r²SCAN+rVV10 predicts that Pb2SnGeTe4 in Cm has a net magnetic moment μ of 0.00 Bohr magnetons per atom.

r2SCAN meta-GGA gives Li5Pd4Pt in R-3m a net magnetic moment μ of 0.00 Bohr magnetons per atom.

DFT (PBEsol) predicts that CaCeNb$_2$O$_8$ in C2 has a net magnetic moment μ of 0.00 Bohr magnetons per atom.

r2SCAN meta-GGA predicts that YRuSi$_3$ in I4mm has a net magnetic moment μ of 0.00 Bohr magnetons per atom.

r²SCAN+rVV10 predicts that Sr3NiO4 in Cmcm has a net magnetic moment μ of 0.00 Bohr magnetons per atom.

HSE06 hybrid DFT gives Li$_{10}$Au$_3$Zn$_4$GaAl$_2$As$_{10}$ in C2 a net magnetic moment μ of 0.00 Bohr magnetons per atom.

r2SCAN meta-GGA predicts that BiGaO$_3$ in R3c has a net magnetic moment μ of 0.00 Bohr magnetons per atom.

r2SCAN meta-GGA gives CoNi$_3$Ge$_3$Sb$_9$ in R-3 a net magnetic moment μ of 0.00 Bohr magnetons per atom.